Simulation summary

Au2Ga2S3Se (Pm, #6); PET-MAD-S 1.6 (machine-learned potential) (remark: without LO-TO splitting); highest phonon wavenumber at q = 0 (without LO–TO splitting): 343 cm^-1
cubic lanthanum aluminum oxide (Pm-3m, #221), -3% [110] uniaxial strain; r²SCAN+D3(BJ); electron effective mass: 0.52 m_0